Calculated properties

Q: What does LAK on r2SCAN geometries give for a Zn atom (bonded to 4 O at 1.93 to 2.04 Å) in amorphous InGaZnO4 of low density (4.75 g/cm³) (defect-free, quenched sample 4) (remark: such values missed their lab check; a learned potential made the glass)?
A: The quadrupole coupling C_Q of ⁶⁷Zn is 47.4 MHz.